First-principles data

According to rev-vdW-DF2, Ti(CH3NCH2)(N(CH3)2)Cl2 adsorbed on Si/Ti-terminated C54-TiSi2(131) (axes a < b < c) has a shortest bond from adsorbate Ti to surface Si of 2.60 Å, a shortest bond from adsorbate Ti to surface Ti of 3.04 Å, a shortest bond from adsorbate C to surface Si of 1.95 Å, a shortest bond from adsorbate N to surface Ti of 2.04 Å, a shortest bond from adsorbate C to surface Ti of 2.56 Å and a shortest bond from adsorbate Cl to surface Ti of 2.37 Å.